DFT results

Task: estimate the DFT-r2SCAN result for an O atom (neighbours Zn at 1.85 Å (which has 3 O), Ga at 1.92 Å (4 O), Zn at 2.14 Å (4 O), In at 2.41 Å (6 O); 1.92 Å from the defect) at an O vacancy (charge +2; the missing O was bonded to 1 Ga and 2 Zn; nearest metals Zn at 2.0 Å, Zn at 2.0 Å, Ga at 2.6 Å, Ga at 2.9 Å and In at 3.7 Å) in amorphous InGaZnO4 (remark: not checked against measurements; a learned potential made the glass; includes a lasting rearrangement of the glass; without the cell's charged background, about 0.2 eV higher per unit of positive charge; with the core hole its sign may differ).
Answer: initial-state O 1s core-level binding energy shift relative to the O average in the defect-free film 0.35 eV and initial-state oxygen 1s core-electron binding energy minus that of the same atom without the defect 0.92 eV